crystal & symmetry & case & theory & remark & result \\
\hline
beta-silicon nitride & P6$_3$/m, No. 176 & Ta atom occupying a Si lattice site (Ta$_{\mathrm{Si}}$), charge 0, spin 1/2, about Cs symmetry, nucleus: N with 3 Si at 1.74 to 1.76 Å, 3.16 Å from the atom with the most spin & hybrid DFT (HSE06) & - & isotropic ¹⁴N hyperfine coupling a 9.71 MHz; axial ¹⁴N hyperfine coupling b (A∥ = a + 2b) 0.84 MHz; quadrupole coupling eQVzz/h of ¹⁴N -2.26 MHz; field-gradient asymmetry η 0.26; net spin on the atom (in its Voronoi cell) 0.028 electrons; net s spin on the atom (in its PAW sphere) 0.003 electrons \\
disilicon dinitride oxide & Cmc2$_1$, No. 36 & B atom occupying a Si lattice site (B$_{\mathrm{Si}}$), charge 0, spin 1/2, about C1 symmetry, nucleus: N with 1 B at 1.56 Å and 2 Si at 1.72 Å, 2.6 Å from the atom with the most spin & PBEsol on HSE06 geometries & - & isotropic ¹⁴N hyperfine coupling a 1.50 MHz; axial ¹⁴N hyperfine coupling b (A∥ = a + 2b) 4.86 MHz; quadrupole coupling eQVzz/h of ¹⁴N -1.50 MHz; net spin on the atom (in its Voronoi cell) 0.098 electrons \\
wurtzite AlN & P63mc & interstitial H, charge 0, spin 1/2, about C3v symmetry, nucleus: N with 4 Al at 1.88 to 1.92 Å and 1 H at 2.11 Å, 2.11 Å from the atom with the most spin, mean of 3 alike & DD-PBE0 on HSE06 geometries & this charge is never the stable one & isotropic ¹⁴N hyperfine coupling a 12.9 MHz; axial ¹⁴N hyperfine coupling b (A∥ = a + 2b) 3.56 MHz; quadrupole coupling eQVzz/h of ¹⁴N 0.20 MHz; net spin on the atom (in its Voronoi cell) 0.064 electrons \\
wurtzite GaN & P63mc & Ga on N's site, charge +1, spin 3/2, about C3v symmetry, nucleus: N with 4 Ga at 1.92 to 1.95 Å, 3.23 Å from the atom with the most spin, mean of 3 alike & PBEsol on HSE06 geometries & - & isotropic ¹⁴N hyperfine coupling a 5.13 MHz; axial ¹⁴N hyperfine coupling b (A∥ = a + 2b) 1.36 MHz; quadrupole coupling eQVzz/h of ¹⁴N 0.55 MHz; net spin on the atom (in its Voronoi cell) 0.083 electrons \\